Within Meep, on r²SCAN+U with the gap of HSE06, Na17Fe5O16 [Cm] (gap: HSE06, wavelength: 234, period: 100, width: 30, height: 150) is found to have a wire-grid extinction ratio at 234 nm of 15.5 dB and a wire-grid transmittance at 234 nm of 54 %.